Calculated properties

## monoclinic Ta3Nb3Br16 [#8], under biaxial strain of +1% in the (001) plane
SevenNet-l3i5+D3(BJ) (machine-learned potential) results
E_strain: 1.928 meV atom⁻¹
mean biaxial stress (tension positive): 1.185 GPa

## orthorhombic VS2 [#58]
DFT-PBEsol results
theoretical density: 4.105 g/cm³
average distance from each atom to its closest neighbor: 2.312 Å
unit cell dimension a: 5.069 Å
lattice parameter b: 5.854 Å
lattice parameter c: 3.137 Å
min. NN distance for V: 2.312 Å